Computed values

1. MgNiO₂ (space group P4/m, tetragonal): HSE06 static dielectric constant κ 11
2. Ba₃₅ZnO₃₆ (space group P3m1, trigonal): r2SCAN0 static dielectric constant κ 19
3. BaPaTaO₆ (space group P312, trigonal): r2SCAN static dielectric constant κ 18
4. Cr2Ti2O7 (space group P-1): r2SCAN+U, with HSE06's ε∞ static dielectric constant κ 19
5. Lu3Sc2Ga3O12 (space group Ia-3d): r2SCAN static dielectric constant κ 16
6. Ca₂GdTaO₆ (space group P2₁/c, monoclinic): r2SCAN, with PBEsol's ε∞ static dielectric constant κ 44; vs experimental value: Ca(Gd0.5Ta0.5)O3 (alloy, perovskite, P21/c): static permittivity = 27 (ceramic, microwave frequency)
7. NdYAl₂O₆ (space group P2₁/m, monoclinic): r2SCAN static dielectric constant κ 19
8. orthorhombic perovskite ScAlO₃: r2SCAN static dielectric constant κ 18